DFT results

At the PBE0-D3(BJ) on r2SCAN+rVV10 geometries level, the reaction Si-N + HCl → Si-Cl + H-N of one molecule with one Si-N bond in a-SiCN:H (21 at.% H, Si46N32C26H28) (at one 1.71 Å bond picked for a low transition state and as typical, with the attacked Si bonded to 1 H and 3 N, and the leaving N to 1 H and 2 Si at angles of 92° and 131° to the bond) (remark: not checked against measurements; the glass is a bond-switching model; this glass's gap and easiest reactions may be those of defects) shows a pre-reactive complex energy relative to the separated reactants (free molecule and empty glass) of -0.60 eV.